At the r²SCAN+rVV10 level, Ti2CO2 in Pmmn shows a calculated band gap of 0.0 eV.
According to HSE06, CsBeVS3 in Cmcm has a magnetic moment per atom of 0.0 μB per atom.
At the r²SCAN+U level, ErMn7O12 in Im-3 (remark: 4f moments left out) shows a max. atomic moment of 3.52 μB, a magnetization of 1.60 T, a magnitude of the spin polarization at the Fermi level of 100 % and an energy of the lowest non-ferromagnetic order relative to the ferromagnetic state of 24 meV per magnetic atom.
According to r²SCAN+rVV10, PtHf2S5 in C2/m has a crystallographic density D_x of 6.93 g/cc and a cohesive energy (E_coh) of 5.81 eV/atom.
According to r²SCAN+U, BaMnCrO6 in P21/m has a crystallographic density D_x of 4.42 g/cc and an E_compound − E_competing phases of 114 meV/atom.
At the r²SCAN level, Ni15S32 in R-3 shows an average volume per atom of 16 Å3/atom.
According to r²SCAN, RuB2 in Pmmn has a crystallographic density D_x of 7.58 g/cc, an E_compound − E_competing phases of -14 meV/atom, a cohesive energy (E_coh) of 6.54 eV/atom and a total DOS at the Fermi energy of 0.18 per eV per atom. Measurements on it find a density of 7.567 g/cm³ (X-ray).
According to r²SCAN, TiMn2 in I4/mmm has a crystallographic density D_x of 5.98 g/cc, an E_compound − E_competing phases of 51 meV/atom, a cohesive energy (E_coh) of 3.80 eV/atom and a total DOS at the Fermi energy of 0.91 per eV per atom.
According to derived from diffusion Monte Carlo on cohesion (with LDA's fixed nodes) and from the RPA on formation and cohesion (on r²SCAN's orbitals), SiB2CS2 in R-3m has a RPA underestimate of E_coh of 0.31 eV/atom.
At the r²SCAN level, FeSi in P21/c shows a magnetic moment per atom of 0.0 μB per atom. In experiments on FeSi (phase not stated), the saturation moment per atom is 0.1 μB (5 K, disordered alloy, per Fe atom, magnetisation measurements).
At the GGA-PBEsol level, Fe2CoSi in Cmcm shows a crystallographic density D_x of 7.78 g/cc, an E_compound − E_competing phases of 95 meV/atom and a total DOS at the Fermi energy of 1.11 per eV per atom.
At the HSE06 level, Al11As7Te6 in F-43m shows a formation energy from the elements of -0.6 eV/atom.
At the r²SCAN level, K2ZnP in R-3m shows a modulus of rigidity (G) of 5 GPa and an E of 14 GPa.
According to r²SCAN+U, Mg11Mn7V6O24 in P-4m2 has an average volume per atom of 10 Å3/atom.
According to r²SCAN+U+rVV10, NiPd2F6 in P21/c has an average volume per atom of 13 Å3/atom.
According to r²SCAN, the MnGa (201) surface in P21 (remark: perhaps lowered by a distortion) has a surface energy σ of 1.0 J/m2.
At the r²SCAN level, the Na2OsVO6 (22-1) surface in C2/m shows a surface energy σ of 0.8 J/m2.
According to r²SCAN, Ni2ScS4 in C2/m has an average volume per atom of 17 Å3/atom.
According to r²SCAN, CaMnTiN3 in C2/m has a crystallographic density D_x of 4.43 g/cc, an E_compound − E_competing phases of -11 meV/atom and a cohesive energy (E_coh) of 5.36 eV/atom.
According to r²SCAN+U, Na2V2(PO4)(SO4)F3 in F222 has an average volume per atom of 13 Å3/atom.
According to r²SCAN, SrAl2Sb2O7 in R32 has an average volume per atom of 16 Å3/atom.
At the r²SCAN level, SrIr2O5 in Pbcm shows a formation energy from the elements of -1.5 eV/atom.
According to r²SCAN+rVV10, MgRu2Te5 in Pca21 has a magnetic moment per atom of 0.0 μB per atom.
At the r²SCAN level, Ti6Nb3Mn12AlSn2 in P-3m1 (remark: the magnetic order is undecided) shows a max. atomic moment of 3.13 μB, a magnetization of 0.40 T and a magnitude of the spin polarization at the Fermi level of 22 %.